Calculated properties

## amorphous gallium zinc oxide with an atomic Ga:Zn ratio of 1:1, O atom (neighbours Ga at 1.87 Å (which has 5 O), Ga at 1.91 Å (3 O), Zn at 1.98 Å (4 O); 2.33 Å from the defect) at an O vacancy holding one H (charge 0; as H on metal; the missing O was bonded to 2 Ga and 2 Zn; nearest metals Ga at 1.7 Å, Ga at 1.9 Å, Zn at 2.2 Å, Zn at 2.4 Å and Zn at 3.5 Å)
LAK on r2SCAN geometries results
remark: not checked against measurements; a learned potential made the glass; this form is never the stable one in HSE06
¹⁷O a_iso: -43.7 MHz
¹⁷O hyperfine principal value (smallest in magnitude): -33.4 MHz
oxygen-17 principal hyperfine parameter A of intermediate magnitude: -33.6 MHz
principal ¹⁷O hyperfine coupling constant of largest magnitude: -64.1 MHz

## clean InP(110) surface after uptake of 12.2 Br atoms/nm², removal of one surface atom as PBr3(g), 1.47 nm² cell
r2SCAN+rVV10 results
remark: not checked against measurements; a rebuilt layer, which a real surface needn't reach; an upper bound
removal energy at the easiest site found, with any ligands taken from the surface: 3.11 eV

## Si, indium substitutional next to lithium at an interstitial site, charge 0, C3v symmetry, atom: the defect's Li, with 9 Si and 1 In as neighbours
r2SCAN results
on-site IFC along the stiffest principal axis (rest of the lattice fixed): 4.52 eV/Å²
on-site force constant along the intermediate principal axis (all other atoms fixed): 3.55 eV/Å²
self-force constant along the softest principal axis with the rest of the lattice frozen: 3.50 eV/Å²

## Co (P63/mmc, hexagonal), unsupported Ø 1.52 nm nanowire with [2-1-10] axial orientation, made, 43 atoms per repeat, 300 K, current along the wire
RPBE on rescaled PBEsol geometries results
remark: not checked against measurements; a lower magnetic state may have been missed
ballistic Landauer conductance at μ − E_F = -0.2 eV: 24.9 G₀
ballistic Landauer conductance at μ − E_F = -0.1 eV: 26.9 G₀
ballistic Landauer conductance at μ − E_F = +0.1 eV: 29.4 G₀
ballistic Landauer conductance at μ − E_F = +0.2 eV: 31.1 G₀

## first intermediate in the aqueous cleavage of the Si-N bond of Si(OSiH3)2(NH2)-NHSiH3 (a cluster model of silicon oxynitride) by HF with H3PO4, 3 further explicit waters, etchant at 1 mol/L, its parts already together, associative path; at this point: adduct
B3LYP-D4/C-PCM results
Si-N bond distance (bond to the leaving group): 1.718 angstrom

## (0001) surface of β-Si3N4 covered with NH2 (6.0 nm⁻²) and NH (6.0 nm⁻²), reaction N-SiH2(NMe2)* + NH3 → N-SiH2(NH2)* + HNMe2 (co-reactant's ligand exchange; following N-H* + SiH2(NMe2)2 → N-SiH2(NMe2)* + HNMe2; the grafted Si is bonded to one NH of the surface), 1.50 nm² cell
r2SCAN+rVV10 results
remark: not checked against measurements
reactant adsorption energy (negative if bound): -0.28 eV
overall reaction energy ΔE (isolated reactants → isolated products): 0.12 eV
relative energy of the adsorbed product state before desorption (separated reactants = 0): -0.12 eV
gaseous product desorption energy: 0.24 eV

## bare (110) face of Mo, one impact of a neutral 25 eV He atom, incident along the normal, aimed at a point 0.1 Å from the highest Mo atom, on a line that passes 0.10 Å from Mo at the top and 1.47 Å from Mo 2.1 Å below the top, slab at 0 K, at the moment of the greatest force on the projectile
r2SCAN results
remark: not checked against measurements; one trajectory, not a mean
potential energy relative to the slab at rest and the projectile at infinity: 23.86 eV

## NbN (P-6m2, hexagonal), zirconium-for-niobium substitution, rich limits set by the pure elements or spontaneous vacancies, ignoring other compounds
PBEsol on r2SCAN geometries results
remark: not checked against measurements
dissolution energy of Zr from bulk Zr (Nb-rich): -0.32 eV
dissolution energy of Zr from bulk Zr (N-rich): -2.98 eV

## amorphous InGaZnO4 with 6.9 OH per nm², band of the O-H stretch of weakly hydrogen-bonded OH bonded to Ga (one mode per cell) at the reacting site before the step O-H* + O-ZnEt* → (O)2Zn* + C2H6 (earlier: ZnEt2 binds at O-H and loses Et as C2H6), 1.2 nm² cell
PBEsol results
remark: one small patch, and a learned potential made the glass
bond length averaged over the stretching bonds: 0.986 angstrom

## H interstitial in 4:1:1 (In:Sn:Zn) amorphous In-Sn-Zn oxide, 150-atom sample no. 4
r2SCAN + transition-state theory results
remark: a learned potential made the glass; the activation energy is too high, to judge by measurements on In-Ga-Zn oxides
log₁₀(D / cm² s⁻¹) in charge state +1 at 100 °C: -17.0
log₁₀(D / cm² s⁻¹) in charge state +1 at 200 °C: -13.6
log₁₀(D / cm² s⁻¹) in charge state +1 at 300 °C: -11.4
log₁₀(D / cm² s⁻¹) in charge state +1 at 400 °C: -9.9

## nitrided SiO2/4H-SiC (polar faces), C atom (bonded to 2 H at 1.08 to 1.10 Å and 2 Si at 1.94 to 1.98 Å; bonded to the added H; 0.7 Å into the amorphous SiO2 from the interface at the Si face (0001) of 4H-SiC) at interstitial H (charge 0; spin moment 1 μB; 1.1 Å into the amorphous SiO2 from the interface at the Si face (0001) of 4H-SiC) in a stack
HSE06 results
remark: one small model of the interface
ground-state intrinsic atomic orbital (IAO) charge on the carbon atom: -0.81 e

## amorphous indium gallium oxide with an atomic In:Ga ratio of 1:5, O atom (bonded to 3 Ga; 3.85 Å from the defect) at interstitial H (charge -1; as a hydroxyl; nearest metals Ga at 2.3 Å, Ga at 2.6 Å, In at 2.7 Å, Ga at 2.8 Å and Ga at 3.1 Å)
r2SCAN results
remark: not checked against measurements; a learned potential made the glass; metals trap two of the electrons, and in HSE06 such forms are almost never as stable as charge +1; without the cell's charged background, about 0.2 eV higher per unit of positive charge; with the core hole its sign may differ
initial-state O 1s core-level binding energy shift relative to the O average in the defect-free film: 0.34 eV
initial-state chemical shift of the O 1s XPS binding energy from the same atom's defect-free value: 0.14 eV

## gaseous GaCl2(AsH3), name: (arsine)dichlorogallium
binary-encounter-Bethe (BEB) theory on G0W0 levels//ωB97X-D3(BJ) results
remark: not checked against measurements
total electron-impact ionization cross section at 70 eV: 15.5 Å²
total electron-impact ionization cross section at 100 eV: 14.6 Å²
total electron-impact ionization cross section at 200 eV: 11.3 Å²
total electron-impact ionization cross section at 500 eV: 6.67 Å²
total electron-impact ionization cross section at 1000 eV: 4.09 Å²

## reaction Si(CH3)(N(C(CH3)(NCH3))(CH3))* → SiN(C(CH3)(NCH3))(CH3)* + CH3* on Ni(111)
r2SCAN+rVV10//rev-vdW-DF2 results
remark: the same calculation in rev-vdW-DF2 missed its lab check
activation energy from the adsorbed reactant: 1.28 eV

## Ni(CH2CHCH2)2* → Ni(CH2CHCH2)* + CH2CHCH2* on Al/Ni-terminated NiAl(110) with 22.4 Ni/nm² preadsorbed, 0.94 nm² cell
r2SCAN+rVV10//rev-vdW-DF2 results
remark: the same calculation in rev-vdW-DF2 missed its lab check on clean surfaces' barriers; the surface itself rearranges; may include the slab's own magnetism; the layer rearranges into a higher form than its reference, and a lower one may exist; an adsorbed state may be short-lived; the barrier may be too high, as the path starts above the reactants' lowest state; the saddle has no imaginary mode on a rigid slab; the saddle is mainly another motion than the bond's breaking
activation energy from the adsorbed reactant: 0.42 eV

## Ga2O3 with an amorphous structure, Ga atom (neighbours O at 1.85 and 1.88 Å; H at 1.71 Å; nearest metal Ga at 3.01 Å; 1.71 Å from the defect) with the most spin in its sphere at an O vacancy holding one H (charge 0; as H on metal; the missing O was bonded to 3 Ga; nearest metals Ga at 1.9 Å, Ga at 2.2 Å, Ga at 2.3 Å, Ga at 3.0 Å and Ga at 3.5 Å)
r2SCAN results
remark: not checked against measurements; a learned potential made the glass; this method's Ga and In couplings were 30 to 70% too small in two measured radicals; the isotropic part lacks core polarization; this form is never the stable one in HSE06
a_iso for ⁶⁹Ga: 4263 MHz
principal hyperfine parameter A_ii(⁶⁹Ga), smallest by absolute value: 4184 MHz
⁶⁹Ga hyperfine principal value (intermediate in magnitude): 4187 MHz
⁶⁹Ga hyperfine coupling A_zz (largest-magnitude principal value): 4419 MHz

## non-crystalline In–Ga–Zn oxide with [In]:[Ga]:[Zn] = 2:1:1, Ga atom (bonded to 5 O; 3.96 Å from the defect) at interstitial H (charge -1; as a hydroxyl; nearest metals In at 2.4 Å, Ga at 2.5 Å, In at 2.8 Å, In at 2.8 Å and In at 3.2 Å)
LAK on r2SCAN geometries results
remark: such values missed their lab check; a learned potential made the glass; it may ionize in a larger cell; metals trap two of the electrons, and in HSE06 such forms are almost never as stable as charge +1; includes a lasting rearrangement of the glass
C_Q (e²qQ/h) of ⁷¹Ga: 15.9 MHz

## ZrSiO4 (I41/amd, tetragonal), iron-for-silicon substitution, with the pure elements as reservoirs
HSE06 results
remark: a hybrid suits this metal reservoir poorly; not checked against measurements
defect formation energy at mid-gap: 4.75 eV
energetically most favorable charge state, Fermi level halfway between VBM and CBM: -1 e
formation energy at the VBM for charge state +2: 4.85 eV
formation energy at the VBM for charge state +1: 5.01 eV
formation energy at the VBM for charge state 0: 6.16 eV
formation energy at the VBM for charge state -1: 7.97 eV

## alpha-quartz SiO2 (P3221), Mg on Si's site next to Sn on Si's site, charge -1, spin 1/2, about C1 symmetry, nucleus: Si with 4 O at 1.61 to 1.62 Å, 5.42 Å from the atom with the most spin
HSE06 results
remark: HSE06, which gave the structure, may spread the hole too far; the isotropic part lacks core polarization
smallest-magnitude principal value of the ²⁹Si hyperfine tensor: 0.38 MHz
middle principal silicon-29 HFC value by magnitude: 0.95 MHz
²⁹Si principal hyperfine coupling constant of largest magnitude: 1.03 MHz

## Pt(111) (clean surface), N atom (in N2; bonded to N, and to Pt of the surface) of reacted N2O (split into N2 (on Pt) and O (on Pt)), coverage 0.94 per nm²
r2SCAN ΔSCF on r2SCAN+rVV10 geometries results
remark: not checked against measurements; other products may be lower
N 1s XPS BE shift (ref. N bonded to N in N2O gas, adsorbate-free surface WF added): -1.95 eV
N 1s BE shift due to initial-state effects (reference: N attached to one N in an isolated N2O molecule, after addition of the work function of the surface without adsorbate): 2.19 eV
screening contribution to the N 1s binding energy shift vs. N bonded to N in gaseous N2O (adsorbate-free surface work function added): -4.14 eV

## second activated complex formed when an aqueous HF2⁻ ion cleaves the tin–oxygen bond of the SnO2 model compound Sn(OH)3-OSn(OH)3, 4 further explicit waters, etchant at 1 mol/L, a path on which the metal first binds the new group; at this point: Sn-F forms and H transfer
B3LYP-D4/C-PCM results
Sn-O bond distance (bond to the leaving group): 2.097 angstrom
imaginary frequency magnitude: 100 1/cm
r(Sn–F, forming): 2.895 angstrom
entering group–reaction centre–leaving group angle: 71 degrees

## w-AlN(0001) capacitor (Pt(111) electrodes, shorted, V = 0), 8 cation planes thick, fcc Pt strained to fit the film, abrupt single-domain model, with 1/3 H added for each outermost cation at its top interface
RPBE on r2SCAN+rVV10 geometries results
remark: not checked against measurements; an electrode reconstructed; such voltages were far off in lab checks, mostly with the wrong sign
internal bias voltage at zero displacement field (top minus bottom electron barrier height): -0.11 V

## Ru (P63/mmc, hexagonal), hafnium atoms randomly occupying ruthenium lattice sites, 3.1 per 100 lattice sites
PBEsol results
g(E_F), electronic density of states per atom at the Fermi level: 0.80 states/(eV atom)

## interstitial H in the near-interface region of the Al2O3/In-terminated InP(001) system, 0.3 Å into the InP from interface 2, the lower cation-terminated (001) face of InP against Al2O3, bonded to 1 O at charge +1, bonded to 1 O at charge -1
HSE06 results
remark: one site in one model; the H stays a proton, with its electrons on the stack's own atoms
total spin magnetic moment (q = -1): 0.00 μ_B
minimum bond length at the H atom (H–O bond), charge state -1: 0.967 angstrom
atomic charge of H in the intrinsic atomic orbital basis, charge state -1: 0.38 e